Q: What does RPBE give for ordered Hf$_{0.5}$Ti$_{0.5}$O$_{2}$ (I$\bar{4}$m2, No. 119) (+1.5% biaxial strain parallel to (110), zero out-of-plane strain) (remark: doubtful)?
A: The hole effective mass (harmonic mean over directions) is 2.987 m_0.

Task: estimate the LDA result for zinc chloride (ZnCl$_{2}$) (R$\bar{3}$m, No. 166) (remark: doubtful).
Answer: hole effective mass (harmonic mean over directions) 1.670 m_0

Q: What does PBE give for Ba$_{2}$WTeO$_{8}$ (I$\bar{4}$, No. 82) (remark: doubtful)?
A: The hole effective mass (harmonic mean over directions) is 3.678 m_0.

Q: What does GLLB-SC give for B$_{6}$Sb (R$\bar{3}$m, No. 166)?
A: The hole effective mass (harmonic mean over directions) is 0.514 m_0.